DFT results

Q: What does HSE06 on r2SCAN geometries give for an O atom (bonded to 1 In and 1 Ga; to 2 In and 1 Ga without the defect; 1.59 Å from the defect) at interstitial H (charge -1; as a hydroxyl; nearest metals Zn at 2.4 Å, Zn at 2.4 Å, Ga at 2.6 Å, In at 2.9 Å and In at 3.5 Å) in a-InGaZnO$_4$ (low density, 5.24 g/cc) (remark: such values missed their lab check; a learned potential made the glass; it may ionize in a larger cell; metals trap two of the electrons, and in HSE06 such forms are almost never as stable as charge +1)?
A: The ¹⁷O quadrupolar coupling constant C_Q is 5.13 MHz.